Computed values

Calculations on HfZrSiGeO8 (I-4) with PW91 (remark: doubtful: it includes the strain energy of another functional's geometry) yield an E_mix (ref. HfZrGe2O8 and HfZrSi2O8, both I-4) of 6.396 meV per atom.
Calculations on B2 ScAg(110) surface (14.4 Å thick film) with r²SCAN+rVV10 yield a near-Fermi-level density of states (DOS, window half-width ≈ 0.2 eV) of 0.889 states/eV per atom.
Calculations on the (010) surface of Ge5STe4 (Cm) (4.1 Å film) with DFT-PBE (remark: doubtful: it includes the strain energy of another functional's geometry) yield a surface energy of 0.1 J/m2.
With HSE06@PBE, we obtain for MgCdZn2O4 (Amm2) a calculated band gap of 2.3 eV.
Calculations on RhTe2(100) surface (Pnnm, No. 58) (5.4 Å thick film) with DFT-PBE yield a near-Fermi-level density of states (DOS, window half-width ≈ 0.2 eV) of 0.776 states/eV per atom.
Calculations on beta-Si3N4(0001) surface (5.8 Å thick film) with AM05 yield a VBM depth below vacuum of 6.0 eV.
Calculations on a neutral oxygen monovacancy (site 2 of 6) in Hf3ZrO8 (Pmm2, No. 25) (24-atom host supercell) with DFT-r2SCAN yield a calculated largest spacing between adjacent energy levels near the Fermi level of 2.756 eV and a calculated energy gap between occupied and unoccupied states of 1.251 eV.
With SevenNet-l3i5 (machine-learned potential), we obtain for a neutral yttrium-on-indium antisite in Y2InN3 (I4/mmm, No. 139) (relative to the pure elements, supercell of 30 atoms) an E_f of -4.0 eV.
With DFT-PBEsol, we obtain for SrCo2As2(101) surface (I4/mmm, No. 139) (11.1 Å thick film) a surface energy of 1.1 J/m2.
Calculations on a neutral Sc vacancy in ScZnInO4 (R3m) (28-atom cell) with DFT-PBE yield a net magnetic moment of the simulation cell (spin only) of 3 μB and a maximum spin magnetic moment on a single atom of 0.585 μB.
With DFT-PBEsol, we obtain for Ru2PtNi (Pmmm, No. 47) an E_form of 0.1 eV atom⁻¹.
With AM05, we obtain for NaBiSSe(11-20) surface (R3m, No. 160) (4.1 Å thick film) a calculated direct gap Eg,dir of 2.391 eV.
Calculations on YAl5N6 (P2/m, No. 10) with DFT-PBEsol yield a V/N of 9 A^3/atom.
With DFT-PBEsol, we obtain for MnS(001) surface (Fm-3m, No. 225) (12.4 Å thick film) (remark: not the ground state) a net spin moment of 2.1 μ_B/atom.
Calculations on Pt2Pd3 (C2/m, No. 12) with MACE-MPA-0 (machine-learned potential) yield a polycrystalline shear modulus in the Voigt-Reuss-Hill approximation of 57.20 GPa and a Young's modulus (Voigt–Reuss–Hill average) of 155.9 GPa.
With PBE+D3(BJ), we obtain for PdNb2O3S3 (Cm, No. 8) an E_form of -1.4 eV atom⁻¹.